HSE06 ΔSCF on r2SCAN+rVV10 geometries run on Ge(100)-p(2×2) (clean, buckled dimers), surface Ge atom (bonded to 3 Ge, and to W of the adsorbate; 0.2 Å below the adsorbate-free surface's top heavy atom) beside reacted W(CO)6 (split into C5O5W (on Ge) and CO (on Ge)), surface coverage 0.78 nm⁻² (remark: its lab check passed, but had no case like this; a 3p hole stands in for the 3d one; other products may be lower) finished: BE(Ge 3d5/2) relative to E_vac of the surface prior to adsorption (single-line experimental calibration) = 33.85 eV, ΔBE(Ge 3d5/2) vs. the substrate peak = 0.03 eV